Within ωB97X-D3(BJ), the vapor-phase reaction of the amidinate Ir(Me-amd)(CO) with SiH4 yielding IrH(Me-amd)(SiH3)(CO) (Me-amd: N,N'-dimethylacetamidinate) is found to have a Hirshfeld atomic charge q(Ir) in the product of 0.10 e. the gas-phase oxidative addition IrCp + SiH2Cl2 → Ir(SiH2Cl)CpCl was studied in ωB97X-D3(BJ), where its Hirshfeld atomic charge q(Ir) in the product equals 0.12 e. the gas-phase oxidative addition Ir(MeCp) + CH4 → IrH(MeCp)(CH3) was studied in ωB97X-D3(BJ), where its Hirshfeld atomic charge q(Ir) in the product equals 0.13 e.